Q: What does r2SCAN give for Au-doped Σ3 (112)[1-10] symmetric tilt grain boundary in bcc Mo (A = 0.73 nm² per solute) (remark: not checked against measurements)?
A: The segregation energy to the free surface, referenced to a substitutional solute in bulk Mo, without solute migration to another surface site after cleavage (negative favours segregation) is -1.85 eV.

Task: estimate the r2SCAN result for Bi segregant at the Al-terminated Mo(110)/α-Al2O3(0001) coincidence interface (solute coverage 1 atom per 0.77 nm², 11:4 coincidence cell, 7.1° rotation, Al2O3 strained 2.4% and -3.9%) (remark: not checked against measurements; an idealized interface, with no sites tried inside the Al2O3; the cell's two interfaces act on each other across the thin layer).
Answer: solute free-surface segregation energy, Mo fracture surface vs bulk Mo substitutional site (negative if favourable) -5.20 eV